Calculated properties

* β-Si3N4(0001) with mixed OH/NH termination (6.0 and 6.0 groups per nm², respectively), reaction O-H* + Ru(EtCp)(dmpd) → O-Ru(dmpd)* + EtCpH (Ru(EtCp)(dmpd) = (2,4-dimethylpentadienyl)(ethylcyclopentadienyl)ruthenium), 1.50 nm² of surface per supercell: HSE06-D3(BJ)//r2SCAN+rVV10 (remark: not checked against measurements; the slab has a lower form) energy of the adsorbed products relative to the separated reactants 0.46 eV, net reaction energy with reactants and products at infinite separation 1.51 eV, ΔE_des (gaseous product) 1.05 eV
* bare W(110) surface, inhibitor layer of trimethoxy(phenyl)silane (bound by SiPh(OMe)3 → SiC9H13O3* + ½ H2), 1.48 nm² periodic slab, molecular surface concentration 0.7 nm⁻²: r2SCAN+rVV10 fraction of surface area covered by the molecules' vdW spheres 0.41, diameter of the largest pinhole in the layer 5.3 angstrom, mean height of the topmost atoms of the molecules above the surface 6.3 angstrom
* gas-phase reaction Ba(triaz)2 → Ba(triaz) + triaz, triaz: 1,3-diisopropyltriazenido: ωB97M(2)//PBE0-D3(BJ) (remark: not checked against measurements) BDE at 298 K 388.7 kJ/mol
* amorphous SiO2 film surface with an areal OH density of 4.1/nm², reaction [CH3O3S]* + Hf(NMe2)4 → NMe2* + [CH3O3S]Hf(NMe2)3 (Hf(NMe2)4 = tetrakis(dimethylamido)hafnium) at a full inhibitor layer of methanesulfonic acid (bound by MeSO3H + OH* → CH3SO3* + H2O; 3.4 per nm²), 1.45 nm² of surface per supercell: rev-vdW-DF2//r2SCAN+rVV10 (remark: not checked against measurements; an unconfirmed saddle; one patch of a glass that a learned potential made; the slab has a lower form) transition-state energy relative to the separated reactants 0.14 eV, transition-state energy relative to the adsorbed state 0.88 eV
* aminated monoclinic HfO2(001), with 3.8 bridging NH2 and 3.8 bridging OH per nm², surface Hf atom (bonded to 5 O and N; 1.3 Å below the surface's top heavy atom; one of 4 alike): HSE06 ΔSCF on r2SCAN+rVV10 geometries (remark: its lab check passed, but had no case like this; the surface is metastable, as it has a lower form; less sure for a transition metal in a compound) Hf 4f7/2 core-level shift with respect to the substrate line -0.20 eV
* star-C4 adsorbed on Si-terminated IrSi(011) (axes b < a < c), star-C4: three bare carbon atoms around a fourth: optB88-vdW//rev-vdW-DF2 (remark: the same calculation in rev-vdW-DF2 missed its lab check) E_form using CH4 gas and H2 gas as references 8.98 eV
* H_S in free-standing monolayer 1T-PtS2: r2SCAN+rVV10 + SOC (remark: such values missed their lab check) trap level E_t − E_v (+/0) 0.57 eV, trap depth E_c − E_t (+/0) 1.44 eV, ε(+1/0) − E_vac -6.03 eV
* gas-phase BCl(NH2)2 fragmentation yielding BCl(NH2) and NH2: B2GP-PLYP-D3(BJ)//ωB97X-D3(BJ) (remark: not checked against measurements) bond dissociation energy at 0 K 5.45 eV
* low-density a-InGaZnO4 (ρ = 5.24 g/cm³), O atom (bonded to 2 Ga and 1 Zn; 3.61 Å from the defect) at an O vacancy (charge 0; the missing O was bonded to 1 In and 2 Zn; nearest metals In at 1.7 Å, Zn at 1.7 Å, Zn at 2.9 Å, Ga at 3.1 Å and Ga at 3.3 Å): HSE06 on r2SCAN geometries (remark: such values missed their lab check; a learned potential made the glass) ¹⁷O C_Q 5.64 MHz
* Ge (Fd-3m) with C on 0.463% of the Ge sites (2.0×10²⁰ cm⁻³), periodic array of neutral dopants, at the undoped r2SCAN lattice, no spin-orbit coupling, conduction band edge taken at L: r2SCAN (remark: not checked against measurements) dopant-induced VB edge shift (host-core reference) -0.008 eV, Bloch character retained by the valence band edge 99 %, VBM weight on C 0.4 %, change in CBM energy due to doping, with the host atom cores as reference -0.033 eV, conduction-band-edge spectral weight after doping 97 %, C share of the CB edge 0.8 %
* the reaction Co(CH3CH(CH2)CH3)(tmeda)Cl* → Co(tmeda)Cl* + CH3CH(CH2)CH3* on Al/Co-terminated CoAl(110), tmeda: tetramethylethylenediamine: r2SCAN+rVV10//rev-vdW-DF2 (remark: this method puts whole depositions too far uphill; a bond is so stretched that an adsorbate may be little more than its pieces; the energy of spin polarization is rev-vdW-DF2's; the slab's lower magnetic state isn't used) ΔE_r (each adsorbed species calculated separately) -0.88 eV
* zinc-blende BN, As_N, charge q = 0, n_def = 1×10²⁰ cm⁻³: HSE06 (partly with r2SCAN force constants) + T-matrix and Boltzmann transport (remark: the same calculation in r2SCAN missed its lab check) loss of lattice thermal conductivity (LTC) at 300 K 60 %, Δ(1/κ) at 300 K 1.7 m K/kW
* single ruthenium solute atom on a substitutional site 4.5 Å below the (111) surface of palladium: rev-vdW-DF2 (remark: this method missed its lab check on pure metals) E_sub (Ru replacing Pd, solid Ru and Pd as references) 0.50 eV
* diamond cubic Si [Fd-3m], (V_Si + Al_Si) complex, N↑ − N↓ equivalent to 0 μB at q = +1 and 1 μB at q = 0: HSE06 (remark: such values missed their lab check) relaxation energy in charge state +1, from the equilibrium geometry of charge state 0 0.09 eV, S_HR in charge state +1, from the geometry of charge state 0 8.8, energy of the effective phonon mode at charge +1, 1D configuration coordinate for the +1/0 transition 11 meV, relaxation energy in charge state 0, from the equilibrium geometry of charge state +1 0.12 eV, S_HR in charge state 0, from the geometry of charge state +1 11, energy of the effective phonon mode at charge 0, 1D configuration coordinate for the +1/0 transition 11 meV
* reaction Rh(CH3C(O)CHC(CH2)O)(acac)* → Rh(acac)* + CH3C(O)CHC(CH2)O* on Rh(111) precovered with 2.5 I per nm², 1.57 nm² cell, acac: acetylacetonate: r2SCAN+rVV10//rev-vdW-DF2 (remark: the same calculation in rev-vdW-DF2 missed its lab check on clean surfaces' barriers; DFT didn't follow the whole path; the slab's lower magnetic state isn't used) transition-state energy relative to the adsorbed reactant 1.55 eV, reverse E_a relative to isolated adsorbed products 0.97 eV
* a free-standing (110) film of 6 cation layers cut from tetragonal (P42/nmc) Hf0.5Zr0.5O2, indexed on a 3.6 × 3.6 × 5.2 Å cell, Hf and Zr in alternate planes, with 2 H2O taken up on each face per 26 Å² cell: r2SCAN+rVV10 (remark: not checked against measurements; it may have no barrier to the lower form; only metastable) layer-averaged cation Bader charge (cation layer 1 from the surface, mean of top and bottom) 2.71 e, layer-averaged cation Bader charge (cation layer 2 from the surface, mean of top and bottom) 2.67 e, layer-averaged cation Bader charge (cation layer 3 from the surface, mean of top and bottom) 2.68 e